First-principles data

the Mo_Ti defect 0.8 Å beneath the Si/Ti-terminated (210) surface of TiSi (axes b < c < a) was studied in r²SCAN+rVV10 on rescaled rev-vdW-DF2 geometries (remark: the same calculation in rev-vdW-DF2 missed its lab check on pure metals), where its Mo-for-Ti substitution energy vs. solid molybdenum and titanium equals 0.78 eV and its segregation energy ΔE_seg referenced to a like site 5.1 Å beneath the surface (negative values favour this site) equals -0.19 eV.

Cu in place of one Ti atom 2.2 Å below the Ti(0001) surface was studied in rev-vdW-DF2 (remark: this method missed its lab check on pure metals; magnetic, but relaxed without spin), where its Cu-for-Ti substitution energy vs. solid copper and titanium equals 0.19 eV and its segregation energy ΔE_seg referenced to a like site 4.5 Å beneath the surface (negative values favour this site) equals 0.18 eV.

Within BEEF-vdW on rescaled rev-vdW-DF2 geometries, substitutional Sb at the Ti site 2.8 Å below the Si/Ti-terminated C54-TiSi2(131) surface (indexed with a < b < c, Sb off-site after relaxation) (remark: the same calculation in rev-vdW-DF2 missed its lab check on pure metals; a host atom moved far off its site) is found to have a substitutional incorporation energy (Sb source: gaseous SbH3 minus 3/2 H2, Ti sink: crystalline Ti) of 3.37 eV and a segregation energy ΔE_seg referenced to a like site 4.6 Å beneath the surface (negative values favour this site) of 0.00 eV.

Pd in place of one Mo atom 4.6 Å below the Mo/Si-terminated tetragonal MoSi2(110) surface was studied in RPBE on rescaled rev-vdW-DF2 geometries (remark: the same calculation in rev-vdW-DF2 missed its lab check on pure metals), where its Pd-for-Mo substitution energy vs. solid palladium and molybdenum equals 2.06 eV.

Within rev-vdW-DF2, one H atom filling a monovacancy 4.6 Å beneath the Ru(10-10) surface (H at the vacancy edge, cost of creating the vacancy included) (remark: this method missed its lab check on pure metals) is found to have an energy to substitute H for Ru, with H from ½ H2(g) and Ru returned to Ru(s) of 2.56 eV.

Within RPBE on r²SCAN geometries, In_Zr in a-ZrB2 (arithmetic mean over sites) (remark: not checked against measurements; a learned potential made the glass) is found to have a substitutional defect formation energy (bulk In and bulk Zr reservoirs) of 3.30 eV.

W substituting for one Si atom at a depth of 2.6 Å in Si/Ti-terminated Ti5Si3(0001) was studied in BEEF-vdW on rescaled rev-vdW-DF2 geometries (remark: the same calculation in rev-vdW-DF2 missed its lab check on pure metals), where its W-for-Si substitution energy vs. solid tungsten and silicon equals 2.89 eV.

Within r²SCAN+rVV10 on rescaled rev-vdW-DF2 geometries, the Sn_Ru defect 2.1 Å beneath the Al/Ru-terminated (110) surface of RuAl (remark: the same calculation in rev-vdW-DF2 missed its lab check on pure metals; the slab may have a lower magnetic state) is found to have a ΔE_sub for host + α-Sn(s) → Sn-substituted host + Ru(s) of 0.84 eV and a segregation energy ΔE_seg referenced to a like site 4.2 Å beneath the surface (negative values favour this site) of -0.44 eV.